At the r²SCAN+rVV10 level, In2SnSe (space group I-42d) shows a Wulff shape elongation of 1.07, a Wulff shape flatness of 1, a mean surface energy of the equilibrium morphology of 0.536 J m-2, a 5 nm particle formation energy of -0.144 eV atom⁻¹ and a sphericity of the equilibrium crystal shape of 0.95.
At the r²SCAN level, a (001) slab of Hf3Se2 (space group I4/mmm) shows a hydrogen adsorption energy calculated with the r²SCAN functional of 0.65 eV, a chlorine adsorption energy calculated with the r²SCAN functional of -0.52 eV and an E_ads(H) − E_ads(Cl) (r2SCAN) of 1.16 eV.
At the RPBE level, SrZn11 (space group I41/amd) (remark: relaxed again to a volume 9% larger than its try's) shows an E_ad of H using RPBE of 0.001 eV and a RPBE adsorption energy of H relative to that of CO of 0.20 eV.
According to r²SCAN+rVV10, Ca5MgO6 (space group C2/m) has a G-modulus of 86 GPa and a tensile modulus of 209 GPa.